Simulation summary

PBE+U predicts that Ba1 Mn2 O9 Ti2 [Pmmn, No. 59] has a unit cell dimension a of 3.825 Å, a unit-cell edge length b of 14.41 Å and a lattice parameter c of 6.236 Å.